First-principles data

r2SCAN+rVV10 predicts that C8H10Br2MnN4O2 in C2/c has a Pugh's ratio B/G of 2.88, a compressional wave velocity of 3.36 km/s, a S-wave velocity VS of 1.63 km/s, a mean acoustic wave velocity of 1.84 km/s, a Debye temperature of 245 K and an amorphous limit of the lattice thermal conductivity of 0.74 W/m·K.

DFT-r2SCAN gives Al3Ga3Ta2 in P-4m2 (remark: metallic, and in good metals electrons carry most of the heat) a Pugh's ratio B/G of 1.35, a compressional wave velocity of 5.77 km/s, a S-wave velocity VS of 3.52 km/s, a mean acoustic wave velocity of 3.89 km/s, a Debye temperature of 463 K and an amorphous limit of the lattice thermal conductivity of 1.1 W/m·K.